DFT results

According to DFT-r2SCAN, a (110) film of BaPdS2 (about 11 Å thick, with Ca for the outermost Ba) has a conduction band minimum below the vacuum level of 3.7 eV.
According to OFR2, Pt7Ag2 (space group P-31m) has a density of electronic states g(E) within roughly 0.4 eV on either side of the Fermi level of 1.089 states/eV per atom.
At the DFT-r2SCAN level, a Pt-on-Ti substitution (Pt$_\text{Ti}$) in Heusler TiCo$_{2}$Al (1 out of 8) shows a density of electronic states g(E) within roughly 0.4 eV on either side of the Fermi level of 0.343 states/eV per atom, a near-E$_{F}$ spin polarization of 64.54 % and a maximum local spin moment of 1.115 μ_B.
According to DFT-HSE06, the (11$\bar{2}$0) facet of rhombohedral KTlI$_{2}$ (space group R$\bar{3}$m, rhombohedral) (12.3 Å slab) has a valence band maximum below the vacuum level of 5.7 eV.